Simulation summary

Within rVV10, Ge2 H8 N2 (space group P21/c, no. 14) (at 2 GPa) is found to have a CBM effective mass of 0.63 m0.
ordered Hf0.25Zr0.75O2 (space group P1, no. 1) (+1.5% biaxial strain in the (001) plane, other dimensions held) was studied in r2SCAN+rVV10 (remark: doubtful), where its CBM effective mass equals 1.94 m0.
Within HSE06+D3, C8H12S4 (space group P-1) (at 1.5 GPa) (remark: doubtful) is found to have a CBM effective mass of 1.84 m0.
Within GGA-PBEsol, La1 Li2 S1 Sb1 Te3 (space group Pm, no. 6) (remark: doubtful) is found to have a CBM effective mass of 0.43 m0.
Cl3 Cu1 Na2 (space group I4/mmm, no. 139) was studied in SCAN, where its CBM effective mass equals 0.40 m0.
Ag1 I1 Sr1 Te1 (space group P4/nmm, no. 129) was studied in TPSS, where its CBM effective mass equals 0.26 m0.
Within GGA-PBEsol, Cd1 O6 Sc2 Si1 (space group R3, no. 146) is found to have a CBM effective mass of 0.58 m0.
gamma-Ge3N4 (space group Fd-3m) (-1.6% biaxial strain in the (110) plane) was studied in r²SCAN, where its CBM effective mass equals 0.34 m0.
Cs4 Ni1 Pt1 Se4 (space group Cm, no. 8) was studied in GGA-PBEsol, where its CBM effective mass equals 1.11 m0.
Within HSE06, Cd3 Mg2 Se4 Te1 (space group Imm2, no. 44) is found to have a CBM effective mass of 0.15 m0.
Within TPSS, Ge2 H6 O2 S1 (space group Cmcm, no. 63) is found to have a CBM effective mass of 0.82 m0.
Cd1 Ge2 O5 (space group P-1, no. 2) was studied in r²SCAN, where its CBM effective mass equals 0.26 m0.
ordered GaTe0.25S0.75 (space group Pm, no. 6) (P1 order with 39% unlike pairs) was studied in rev-vdW-DF2, where its CBM effective mass equals 0.18 m0.
As2 Ba1 Mn1 O8 (space group C2/m, no. 12) was studied in GGA-PBEsol (remark: doubtful), where its CBM effective mass equals 1.39 m0.
As1 Na2 P1 Si1 (space group Ima2, no. 46) was studied in r²SCAN, where its CBM effective mass equals 0.66 m0.
InAl4As4Sb (space group I-4m2) was studied in TASK, where its CBM effective mass equals 0.20 m0.
F6 K1 N1 Rb2 (space group Fm-3m, no. 225) was studied in r²SCAN, where its CBM effective mass equals 1.98 m0.
ZrSi5N8 (space group I-4) was studied in vdW-DF3-opt2, where its CBM effective mass equals 1.04 m0.
SnO (space group Pca21) (+3% uniaxial strain along [100], other dimensions held) was studied in SCAN+rVV10, where its CBM effective mass equals 0.53 m0.
As1 S1 (space group C2/c, no. 15) (at 3 GPa) was studied in rev-vdW-DF2, where its CBM effective mass equals 0.48 m0.
Cl2 Mn1 (space group P4/nbm, no. 125) was studied in r²SCAN, where its CBM effective mass equals 1.00 m0.
Within LDA, Ca1 Pb2 Te3 (space group I4/mmm, no. 139) is found to have a CBM effective mass of 0.14 m0.
Within GGA-PBEsol, Ba1 S6 Ta2 (space group C2/m, no. 12) (+2% biaxial strain in the (100) plane) is found to have a CBM effective mass of 0.80 m0.
GeH3Cl (space group Cmc21) was studied in TASK, where its CBM effective mass equals 0.78 m0.